DFT results

Calculations on a surface Mo atom (bonded to O and 10 Mo, and to 2 O of the adsorbate; 1.1 Å below the adsorbate-free surface's top heavy atom) beside reacted acetylacetone (enol) (split into C5H7O2 (on Mo) and H (on Mo)) on Mo(110), with half a layer of O in threefold hollows (2×1) (coverage 0.89 per nm²) with r²SCAN+rVV10 (remark: other products may be lower) yield a d_Mo-O of 2.11 Å, a minimum Mo–Mo bond length of 2.65 Å, a length of the longest molybdenum–molybdenum bond of 3.21 Å, a min. Mo-O bond length (O in adsorbate) of 2.15 Å and a largest Mo(surface)–O(adsorbate) bond distance of 2.17 Å.

Calculations on a Mo atom (in Cl2MoO; bonded to O and 2 Cl, and to 2 O of the surface) of the adsorbed product of the step O-MoOCl3* + H → O-MoOCl2* + HCl (earlier: MoOCl4 binds at O-H and loses Cl as HCl) on α-cristobalite SiO2(101) with 4.9 single silanols per nm² (coverage 0.61 per nm²) with r²SCAN+rVV10 (remark: the product may have lower forms) yield a d_Mo-O of 1.66 Å, a min. Mo-Cl bond distance of 2.29 Å, a distance from Mo to its farthest bonded Cl neighbor of 2.32 Å, a min. Mo-O bond length (to surface) of 1.91 Å, a max. Mo-O bond length (adsorbate-substrate) of 2.35 Å and a height h above the top non-H atom of the adsorbate-free slab of 1.3 Å.

With r²SCAN+rVV10, we obtain for a Mo atom (in Cl3MoO; bonded to O and 3 Cl, and to 2 O of the surface) of the adsorbed product of the step O-H* + MoOCl4 → O-MoOCl3* + HCl on hydroxylated monoclinic HfO2(-111), with 2.3 terminal OH and 2.3 bridging OH per nm² (coverage 0.76 per nm²) (remark: the product may have lower forms) a d_Mo-O of 1.67 Å, a min. Mo-Cl bond distance of 2.34 Å, a distance from Mo to its farthest bonded Cl neighbor of 2.56 Å, a min. Mo-O bond length (to surface) of 1.71 Å, a max. Mo-O bond length (adsorbate-substrate) of 2.25 Å and a height h above the top non-H atom of the adsorbate-free slab of 1.1 Å.

With r²SCAN+rVV10, we obtain for a Mo atom (in ClMoO2; bonded to 2 O and Cl, and to O of the surface) of the adsorbed product of the step MoO2Cl2 → MoO2Cl* + Cl* on bare bixbyite In2O3(111) (coverage 0.56 per nm²) (remark: the product may have lower forms) a d_Mo-O of 1.74 Å, a d_Mo-Cl of 2.25 Å, a d(Mo–O_surf) of 1.74 Å and a height h above the top non-H atom of the adsorbate-free slab of 1.6 Å.